2H-AlN, Na substitutional on Al, charge -1, spin 1/2, about Cs symmetry, nucleus: Al with 4 N at 1.87 to 1.88 Å, 1.88 Å from the atom with the most spin, mean of 2 alike by PBEsol on HSE06 geometries → aluminum-27 nuclear quadrupole coupling eQV_zz/h 3.22 MHz, Voronoi spin population of the atom 0.000 electrons